rutile tin(IV) oxide (P4_2/mnm, #136), point defect Os_Sn, lowest-energy configuration for each charge state
functional: DD-r2SCAN
remark: the supercell may bias an open shell's anisotropy; not checked against measurements
lowest eigenvalue of the elastic dipole tensor in charge state +1, with the Fermi level at the VBM (positive for lattice expansion): -8.5 eV
middle eigenvalue of the elastic dipole tensor, charge state +1, EF at the valence band maximum (positive for lattice expansion): -6.0 eV
elastic dipole tensor, max. principal value (q = +1, EF at VBM, > 0 for expansion): -3.5 eV

amorphous In-Zn-O with In:Zn = 2:1, In atom (neighbours O at 2.11, 2.20, 2.20 and 2.23 Å; H at 1.80 Å; nearest metal In at 3.14 Å; 1.8 Å from the defect) at an O vacancy holding one H (charge +1; as H on metal; the missing O was bonded to 3 In and 1 Zn; nearest metals In at 2.3 Å, In at 2.4 Å, In at 2.4 Å, Zn at 2.7 Å and In at 2.9 Å)
functional: LAK ΔSCF on r2SCAN geometries
remark: not checked against measurements; a learned potential made the glass; the structure isn't a minimum in HSE06; includes a lasting rearrangement of the glass; without the cell's charged background, about 0.2 eV higher per unit of positive charge
In 3d core-level binding energy shift relative to the In average in the defect-free film: 0.17 eV

cubic ordered Mg0.125Zn0.875Se (F-43m, #216), point defect Pb_Zn, ordered alloy, Wyckoff position 4b, coordinated by 4 Se at an average distance of 2.47 Å
functional: HSE06
PL band width W(300 K) for electron capture by the +1 state: 0.31 eV

amorphous In-Zn-O with In:Zn = 1:3, Zn atom (bonded to 4 O; to 5 O without the defect; 3.48 Å from the defect) at an O vacancy with one H 3.0 Å away (charge -1; as H on metal; the missing O was bonded to 1 In and 3 Zn; the metals nearest to the vacant site are Zn at 1.4 Å, Zn at 1.5 Å, In at 2.1 Å, Zn at 2.5 Å and Zn at 3.2 Å)
functional: r²SCAN
remark: not checked against measurements; a learned potential made the glass; it may ionize in a larger cell; metals trap two of the electrons, and in HSE06 such forms are almost never as stable as charge +1; without the cell's charged background, about 0.2 eV higher per unit of positive charge; with the core hole its sign may differ
initial-state Zn 1s binding energy relative to the average for zinc in the defect-free film: -0.28 eV
Zn 1s binding energy shift without final-state effects, relative to the same atom in the absence of the defect: -0.06 eV

bare (-111) surface of monoclinic ZrO2, surface Zr atom (bonded to 6 O, and to I of the adsorbate; 1.3 Å below the adsorbate-free surface's top heavy atom) beside reacted HI (split into I (on Zr) and H (on O)), coverage 0.75 × 10¹⁴ cm⁻²
functional: r2SCAN on r2SCAN+rVV10 geometries
remark: other products may be lower
ground-state q_Bader(Zr): 2.59 e
Bader charge on Zr in the core-hole state, including the charge of the hole: 2.57 e

fully OH-capped Si(111) (1:1 ratio of OH to top-layer Si), etch step (*Si)3Si(OH) + HCl(g) → (*Si)2SiCl(OH) + *SiH (HCl breaking the Si-Si back bond), cell area 1.15 nm²
functional: HSE06-D3(BJ)//r2SCAN+rVV10 with a ωB97M-V cluster correction
remark: r2SCAN+rVV10 missed its lab check on barriers; a higher saddle may lie on the way; a lower path may exist; the saddle covers only a later part of the step
activation energy from the adsorbed state: 1.71 eV
ΔETS vs. isolated reactants: 1.33 eV

bare monoclinic HfO2(001), Cl atom (bonded to Ta, and to Hf of the surface; Cl-Ta 2.40 Å, Cl-surface Hf 2.85 Å) of intact adsorbed TaCl5, coverage 0.95 per nm²
functional: r2SCAN ΔSCF on r2SCAN+rVV10 geometries
remark: its lab check passed, but had no case like this; the surface is metastable, as it has a lower form; at best metastable, as a reacted form is lower
Cl 2p3/2 BE (vs. E_vac of the adsorbate-free surface, one-point calibration to experiment): 204.80 eV

antiferrodistortive strontium titanium trioxide, point defect Ru_Ti, charge +1, spin 3/2, about C1 symmetry, nucleus: O with 1 Ru at 1.91 Å, 1 Ti at 2.07 Å and 2 Sr at 2.66 to 2.74 Å, 1.91 Å from the atom with the most spin
functional: PBEsol on HSE06 geometries
remark: some of the distortion may be the host's own
isotropic ¹⁷O HFCC: -1.36 MHz
¹⁷O anisotropic hfi parameter (A∥ − a)/2: 4.90 MHz
¹⁷O nuclear quadrupole coupling e²Qq/h: -3.69 MHz
spin-up minus spin-down electron count in the atom's Voronoi cell: 0.190 electrons

am-In2O3, O atom (of a hydroxyl; neighbours In at 2.17 Å (which has 5 O), In at 2.33 Å (6 O), In at 2.43 Å (5 O); H at 0.995 Å; 1.0 Å from the defect) at interstitial H (charge -1; as a hydroxyl; nearest metals In at 2.5 Å, In at 2.6 Å, In at 2.8 Å, In at 2.8 Å and In at 3.0 Å)
functional: r2SCAN ΔSCF
remark: a learned potential made the glass; it may ionize in a larger cell; metals trap two of the electrons, and in HSE06 such forms are almost never as stable as charge +1; includes a lasting rearrangement of the glass; without the cell's charged background, about 0.2 eV higher per unit of positive charge
O 1s core-level binding energy shift relative to the O average in the defect-free film: 1.00 eV

Co substituting for Mo at the coincidence interface of tetragonal MoSi2(110) with β-Si3N4(0001), one solute atom per 0.53 nm², matched at 3:1 surface cells, rotated by 29.9°, Si3N4 strained by 3.1% and 2.8%
functional: r²SCAN
remark: not checked against measurements; an idealized interface, with no sites tried inside the Si3N4; the fracture surfaces are metastable; includes a transfer of charge that parted faces wouldn't have
E_seg at the Si3N4 fracture surface vs. a bulk MoSi2 substitutional site (negative = bound): 0.00 eV

reconstructed hydroxylated (0001) surface of hexagonal La2O3 with 7.5 of its OH groups per nm² replaced by bromine, 1.20 nm² supercell
functional: rev-vdW-DF2//r2SCAN+rVV10
remark: a rebuilt layer, which a real surface needn't reach
shift of the vacuum level from the unmodified surface, relative to the potential deep in the slab: 1.97 eV

Q³ α-cristobalite SiO2(101) surface (4.9 SiOH nm⁻²), band of the O-H stretch of weakly hydrogen-bonded OH bonded to Si (one mode per cell) at the reacting site before the step O-SiMe3* + GaMe3 → O-GaMe2* + SiMe4 (earlier: SiMe3(NMe2) binds at O-H and loses NMe2 as HNMe2), 1.6 nm² surface cell
functional: GGA-PBEsol
remark: not checked against measurements
IIR per cell (E ⊥ surface): 0.6 km/mol

bare Cu(111) surface, band of the symmetric Ru-C stretch of CH bonded to two C and Ru (one mode per cell) at the reacting site after the step RuCp2 → Ru(C5H5)* + C5H5*, 0.9 nm² surface cell
functional: r2SCAN+rVV10
remark: the product may have lower forms
average length of the stretching bonds: 2.157 Å
Cartesian interatomic force constant along the bond: 6.7 eV/Å²

hexagonal boron nitride, nearest-neighbor B_N–B_N pair, S = 1/2 center of roughly Cs symmetry in charge state -1, lattice constants from experiment
functional: r2SCAN on HSE06 geometries
summed spin population Σρ(B): 0.87 electrons
summed spin population Σρ(N): 0.13 electrons

hydroxylated anatase TiO2(001), with 4.7 terminal OH per nm², recoil ejection of O from the surface, T = 0 K, cell area A = 1.28 nm², outward recoil ⊥ surface, O bound to 2 substrate Ti atoms, height −1.62 Å relative to the topmost atom
functional: r2SCAN+rVV10 on r2SCAN geometries
remark: not checked against measurements
unrelaxed removal energy of neutral O (all atoms fixed): 8.91 eV

V_O–H complex near the Si(001)/SiO2 interface, a-SiO2 side of interface 1, d = 0.5 Å
functional: HSE06
remark: one site in one model
net spin magnetic moment in charge state +1: 0.00 Bohr magnetons
distance from the H atom to its nearest bonded neighbor, Si, in the +1 charge state: 1.550 Å
intrinsic atomic orbital (IAO) partial charge of H in charge state +1: -0.18 e

(010) β-Ga2O3 hydroxylated to 5.8 bridging and 5.8 terminal OH/nm², Sn atom (in C4H12N2Sn; bonded to 2 N, and to 4 O of the surface) of the adsorbed product of the step O-H* + O-Sn(NMe2)3* → (O)2Sn(NMe2)2* + HNMe2 (earlier: Sn(NMe2)4 binds at O-H and loses NMe2 as HNMe2), coverage 0.73 × 10¹⁴ cm⁻²
functional: HSE06 ΔSCF on r2SCAN+rVV10 geometries
remark: not checked against measurements; the product may have lower forms
Sn 3d5/2 core-level shift vs. Sn bonded to 4 N in gas-phase tetrakis(dimethylamido)tin: -0.32 eV

abstraction MoCl4(g) + GeH3(g) → MoCl3(g) + GeH3Cl(g)
functional: PBE0-D3(BJ)//ωB97X-D3(BJ)
remark: the same calculation in ωB97M-V missed its lab check on activation energies
enthalpy change from separated reactants to the quartet-path TS at 298 K: -27.8 kJ/mol

polar orthorhombic Hf0.5Zr0.5O2(111) thin film (space group Pca2_1) with platinum (111) top and bottom electrodes shorted together, 6 cation planes thick, ordered alloy, fcc Pt strained to fit the film, abrupt single-domain model, polarization counted from cubic fluorite, with 1/2 O added and 1/2 H added for each outermost cation at its top interface, polarized toward the top interface
functional: LDA on r2SCAN+rVV10 geometries
remark: the same calculation in HSE06 missed its lab check; an electrode reconstructed
electron barrier height for polarization directed away from the interface: 2.14 eV
n-type SBH (polarization into the interface): 2.39 eV
hole Schottky barrier height with polarization pointing away from the interface: 1.82 eV
hole SBH at the interface on the head side of the polarization vector: 1.57 eV

Me-amd_ads → CH3NC(CH3)NCH2_ads + H_ads on Al/Ru-terminated RuAl(110), Me-amd: N,N'-dimethylacetamidinate
functional: rev-vdW-DF2
dTS(C-H), breaking bond: 1.50 Å
TS imaginary mode frequency with a frozen slab (absolute value): 842 cm^-1
net Bader charge of the adsorbate at the transition state: -0.88 e
ZPE correction to Ea,fwd: -0.15 eV

unpassivated a-Al2O3, one impact of a neutral 35 eV Ar atom, θ = 0°, impact point 0.1 Å from the topmost atom, O, trajectory 0.10 Å from top-level O and 1.49 Å from Al lying 0.5 Å beneath the top, T = 0 K, at the instant of maximum force on the projectile
functional: r2SCAN molecular dynamics
remark: one trajectory, not a mean; a learned potential made the glass
force felt by the impacting particle: 26.9 eV/Å
distance r from the incident particle to the nearest O atom: 1.49 Å
depth of the incident particle beneath the highest host atom (negative when above): -1.10 Å

oxygen interstitial close to the amorphous La2O3/amorphous SiO2 interface, depth 3.2 Å in a-La2O3 from interface 1, q = +2: 4 La and 1 O neighbours, q = -2: 4 La neighbours, EF = E_VBM(a-La2O3), referenced to gas-phase O2
functional: r²SCAN
remark: one site in one model; includes a wider rearrangement of the stack; its depth differs with its charge; not checked against measurements
formation energy, charge state -1: 0.91 eV

amorphous In-Ga-Zn oxide (In:Ga:Zn = 2:3:1), Ga atom (bonded to 4 O; 3.85 Å from the defect) at an O vacancy with one H 2.5 Å away (charge -1; as H on metal; the missing O was bonded to 2 Ga and 1 Zn; the metals nearest to the vacant site are Ga at 1.4 Å, Zn at 1.6 Å, Ga at 2.9 Å, Ga at 3.4 Å and Zn at 3.4 Å)
functional: LAK on r2SCAN geometries
remark: such values missed their lab check; a learned potential made the glass; metals trap two of the electrons, and in HSE06 such forms are almost never as stable as charge +1
⁷¹Ga C_Q: 18.8 MHz

ordered inverse spinel dizinc stannate (P4_122, #91), point defect Pd_i
functional: DD-RSH-CAM
nearest-neighbour Pd–O distance, charge state +4: 1.97 Å
nearest-neighbour Pd–O distance, charge state +3: 2.00 Å
nearest-neighbour Pd–O distance, charge state +2: 2.12 Å
nearest-neighbour Pd–O distance, charge state +1: 2.00 Å
nearest-neighbour Pd–O distance, charge state 0: 1.98 Å

ordered Hf0.5Zr0.5O2 (Pc, #7), nearest-neighbor Al_Zr–W_Hf pair, polar orthorhombic phase, Hf and Zr in alternate (001) planes, charge 0, spin 1/2, about C1 symmetry, nucleus: Hf with 7 O at 2.06 to 2.30 Å, 3.44 Å from the atom with the most spin
functional: PBEsol on HSE06 geometries
remark: hardly checked against measurements for such a metal; the isotropic part lacks core polarization
isotropic hyperfine coupling constant of ¹⁷⁷Hf: 16.9 MHz
axial part (A∥ − A_iso)/2 of the ¹⁷⁷Hf hyperfine tensor: 0.98 MHz

CuAu-I ordered In0.5Ga0.5As (P-4m2, #115), point defect Au_Ga, ordered phase of the alloy, minimum-energy defect configuration at each q
functional: HSE06
remark: the spin is unsure; not checked against measurements
defect level E(0/-1) − Ev, hydrostatic strain with ΔV/V₀ = -1.5%: 0.333 eV
defect level E(0/-1) − Ev, hydrostatic strain with ΔV/V₀ = +1.5%: 0.316 eV
Fermi level above EV at which the stable charge state changes between 0 and -1, with -2% biaxial strain in the (001) plane: 0.155 eV
Fermi level above EV at which the stable charge state changes between 0 and -1, with +2% biaxial strain in the (001) plane: 0.428 eV
ε(0/-1) − E_VBM at -1% strain, tetragonal cell under uniaxial stress along [100]: 0.246 eV
ε(0/-1) − E_VBM at +1% strain, tetragonal cell under uniaxial stress along [100]: 0.325 eV

Sc-substituted Pbca HfO2 (antipolar orthorhombic), Sc/(all cations) = 12.5%, compensating O vacancy site fraction = 3.12%, epitaxial constraint: polar phase (001), biaxial strain +2%, orientation of lowest energy for this phase, 1 SQS, Hf28Sc4O62
functional: r2SCAN+rVV10
CN_eff(Sc): 6.3
mean bond distance of Sc to its bonded neighbours: 2.155 Å
CN_eff(Hf): 6.6
mean bond distance of Hf to its bonded neighbours: 2.133 Å
CN_eff(O): 3.4
mean bond distance of O to its bonded neighbours: 2.135 Å

CaF2 (Fm-3m), La on Ca's site, net spin 0 μB at charge +1 and 1 μB at charge 0
functional: r²SCAN
remark: such values missed their lab check
lattice relaxation energy in charge state +1, starting from the relaxed structure of charge state 0: 1.60 eV
Huang–Rhys factor in charge state +1, starting from the geometry of charge state 0: 39
1D effective phonon energy ħΩ, charge +1, +1/0 CCD: 35 meV
1D effective phonon energy ħΩ, charge 0, +1/0 CCD: 35 meV
spectral width of the emission at T = 0 K (h⁺ capture, initial q = 0): 0.62 eV

the reaction AlH(CH3)2* → AlH(CH3)* + CH3* on Al/Ir-terminated IrAl(110) precovered with 9.8 F per nm², 1.02 nm² cell
functional: RPBE//rev-vdW-DF2
remark: the layer has a lower arrangement that the search missed; the saddle has no imaginary mode on a rigid slab; the surface itself rearranges; the layer rearranges into a higher form than its reference, and a lower one may exist; the search may have missed a lower arrangement of the layer; may include a further rebuilding of the surface; the clean surface was searched harder than the layer; the clean surface's value is doubtful
ΔEa,app (covered − clean), with gas-phase reference states: -1.09 eV

F/Ge(100)-(2×1) with F-Ge-Ge-F dimers, etch step (*Ge)GeF3 + H2O(g) → *GeH + GeF3(OH)(g) (H2O breaking the last Ge-Ge back bond; once the site has reacted with 2 F2), cell area 1.28 nm²
functional: rev-vdW-DF2//r2SCAN+rVV10
remark: not checked against measurements
pre-reaction adsorption energy (negative = favorable): -0.88 eV

NH2 adsorbed on Mo(321) precovered with 2.4 (Cp) per nm², 1.67 nm² cell
functional: optB88-vdW//rev-vdW-DF2
remark: the same calculation in rev-vdW-DF2 missed its lab check on clean surfaces; the layer rearranges into a lower form than its reference; the clean surface's cell may differ in width
E_ads − E_ads(clean surface), positive if weaker: 0.30 eV

cubic carbon (Fd-3m, #227), 30° Shockley partial dislocation with an B interstitial, Burgers vector 1/6⟨112⟩, line along ⟨110⟩, glide plane (111), core structure: glide set, with its core atoms paired along the line, one defect per 10.1 Å of line
functional: dielectric-dependent r2SCAN hybrid on r2SCAN geometries
remark: the same calculation in r2SCAN missed its lab check in Si; the core shifts or is rebuilt, so it depends on the defects' spacing
binding energy to the dislocation (positive = attractive) for a mid-gap Fermi level, charge state 0 at the core and -1 in the bulk: 5.60 eV